Calculated properties

Calculations on a surface Mo atom (bonded to 10 Mo, and to S of the adsorbate; 0.1 Å above the adsorbate-free surface's top heavy atom; one of 2 alike) beside intact adsorbed H2S on adsorbate-free Mo(110) (coverage 0.89 × 10¹⁴ cm⁻²) with r2SCAN+rVV10 (remark: at best metastable, as a reacted form is lower) yield a minimum bond distance r_min(Mo–Mo) of 2.68 Å, a length of the longest molybdenum–molybdenum bond of 3.16 Å and a Mo–S(ads) bond length of 2.45 Å.